HgLiFrSe2 [I-4m2] by PBEsol -> elastic constant C13 16.02 GPa, elastic constant C33 35.22 GPa, elastic constant C44 14.42 GPa, Poisson's ratio (Hill average) 0.252, longitudinal speed of sound in a polycrystal 2.551 km/s, transverse speed of sound in a polycrystal 1.470 km/s
LaNiGeN [P4/nmm] by HSE06 -> density of states within about 0.4 eV of the Fermi level 0.344 states/eV per atom
Ta3VW4 [P4/mmm] by r²SCAN -> density of states within about 0.2 eV of the Fermi level 0.743 states/eV per atom
SrRbCl2Br (100) [P4/mbm], 3.8 Å thick film by GW (G0W0 from r2SCAN) (remark: doubtful) -> calculated smallest direct gap 7.654 eV
PtNi, (001) film, ≈8 Å thick, Ni → Fe substitution at the outermost Ni sites by HSE06 (remark: doubtful: the cells may be in different spin or electronic states, so their differences needn't come from the stated change) -> work function 5.1 eV
Ni2SrSi [Pmmn], neutral silicon-on-nickel antisite (Si_Ni), vs. pure elements, 32 atoms/cell by PBEsol -> formation energy 0.2 eV
Ga13Cu10Sc2Si [Cm] by BLYP -> density of states within about 0.4 eV of the Fermi level 0.274 states/eV per atom
Cr2Al3 [P4132], (001) surface, 8.1 Å film by PBEsol (remark: doubtful) -> surface energy 2.0 J/m²
PdNb8 [I4/mmm] by N12 -> density of states within about 0.4 eV of the Fermi level 0.973 states/eV per atom
ordered Zr0.5Ti0.5NbN2 [P3m1] by r2SCAN+SOC -> density of states within about 0.4 eV of the Fermi level 0.311 states/eV per atom
Na16Ba6N [Im-3m] by r2SCAN+SOC -> density of states within about 0.4 eV of the Fermi level 0.742 states/eV per atom
AgPt (10-11) [R-3m], 9.6 Å thick film by PET-OMAD-S (machine-learned potential) -> surface energy 1.4 J/m²
ordered PbSn2S1.5Se1.5 [P3m1], indium on the tin site (In_Sn) (site 4 of 4), on 1 of 12 sublattice sites by r²SCAN -> lattice constant a 4.212 Å, lattice constant c 20.68 Å, mean distance from the doped site to its 6 nearest neighbours 2.997 Å, change in volume per atom 0.017 %
Sn3Y4La2O2 [I4/mmm] by HISS -> calculated band gap 0.0 eV
ScYMg (100) [P4/nmm], 6.7 Å thick film by r²SCAN -> calculated band gap 0.0 eV
Cr3FeCo4 [Fmm2] by MEAM (force field) -> bulk modulus 194 GPa